DFT results

## trigonal CdB₂C₈N₈ (P3̄m1)
r2SCAN+D3(BJ) results
G_H: 6.45 GPa
polycrystalline Young's modulus (Hill): 17.33 GPa
C11: 32.31 GPa
C12: 17.60 GPa
C13: 9.26 GPa

## monoclinic Bi₆Sn₃Te₁₁Se (Cm)
HSEsol results
calculated E_g^dir: 0.825 eV

## tetragonal Fe₂CrCSn (P4/mmm), +2% biaxial strain in the (001) plane
hybrid DFT (HSE06) results
magnetization M: 1.42 Bohr magnetons per atom

## orthorhombic Al₂Li₂SeS₃ (Amm2), P1 order with 50% unlike pairs
PET-OMAD-S (machine-learned potential) results
ΔE_f: -1.10 eV per atom

## monoclinic Zn₄CuRh (C2/m)
LDA (VWN) results
calculated band gap: 0.00 eV

## orthorhombic C₃H₅I₅NNb (Pna2₁)
optB88-vdW results
remark: doubtful: it includes the strain energy of another functional's geometry
ΔE_f: -0.40 eV per atom

## trigonal MoTiNbO₆ (P3m1)
rVV10 results
remark: doubtful
N(E) within ~0.2 eV of E_F: 0.354 states/eV per atom
maximum spin magnetic moment on a single atom: 0.276 μ_B

## tetragonal NiMo₂W (P4/mmm)
DFT (LDA) results
N(E) within ~0.2 eV of E_F: 0.797 states/eV per atom
Fermi velocity averaged over the Fermi surface: 5.280 10⁵ m/s

## cubic FeAc₂NaS₆ (Fm3̄m)
PBEsol+SOC results
N(E) within ~0.2 eV of E_F: 0.686 states/eV per atom
maximum spin magnetic moment on a single atom: 1.991 μ_B
magnitude of the largest atomic orbital magnetic moment: 0.040 μ_B

## Lu5BiTe4 (Immm)
r2SCAN+SOC results
remark: doubtful: it includes the strain energy of another functional's geometry
ΔE_f: -1.17 eV per atom

## trigonal VMo₂WSe₈ (P3m1)
rVV10 results
ΔE_f: -0.57 eV per atom

## orthorhombic Pb₃Mg₂S₃Se₂ (Imm2)
DFT-PBEsol results
unit cell dimension a: 4.004 Å
unit-cell parameter b: 5.807 Å
lattice parameter c: 20.41 Å
density: 6.471 g/cm3
average nearest-neighbor distance ⟨d_NN⟩: 2.750 Å

## tetragonal PdTa (P4/nmm), +3% biaxial strain in the (001) plane
DFT-PBEsol results
V/N: 16.6 Å³/atom

## monoclinic C₂H₂N₆O₄ (P2₁/c), at 4 GPa
EV93 results
remark: doubtful
orientationally averaged effective hole mass (harmonic average): 5.320 m0

## trigonal Pt₄NbS₆Se₄ (P3m1)
SCAN+rVV10 results
N(E) within ~0.4 eV of E_F: 0.194 states/eV per atom

## TaTi (P4/nmm), +3% biaxial strain in the (100) plane
hybrid DFT (HSE06) results
calculated band gap: 0.00 eV